detailed balance with unit sticking on optB88-vdW//rev-vdW-DF2 predicts that MoO2(acac)2 adsorbed on Mo(321) (acac: acetylacetonate) (remark: the same calculation in rev-vdW-DF2 missed its lab check on binding energies; some starts fell apart, so it may be short-lived) has a log10 of the rate constant for desorption in s⁻¹ at 200 °C of -48.9, a log10 of the rate constant for desorption in s⁻¹ at 300 °C of -36.6 and a log10 of the rate constant for desorption in s⁻¹ at 400 °C of -28.0.

detailed balance with unit sticking on r²SCAN+rVV10//rev-vdW-DF2 predicts that SiBr2I2 adsorbed on Si-terminated tetragonal MoSi2(112) (remark: the same calculation in rev-vdW-DF2 missed its lab check on binding energies; an adsorbate has partly split) has a log10 of the rate constant for desorption in s⁻¹ at 200 °C of -1.3, a log10 of the rate constant for desorption in s⁻¹ at 300 °C of 1.7 and a log10 of the rate constant for desorption in s⁻¹ at 400 °C of 3.8.

detailed balance with unit sticking on optB88-vdW//rev-vdW-DF2 predicts that RuO3/Ru(10-15) (remark: the same calculation in rev-vdW-DF2 missed its lab check on binding energies) has a log10 of the rate constant for desorption in s⁻¹ at 200 °C of -48.1, a log10 of the rate constant for desorption in s⁻¹ at 300 °C of -36.5 and a log10 of the rate constant for desorption in s⁻¹ at 400 °C of -28.4.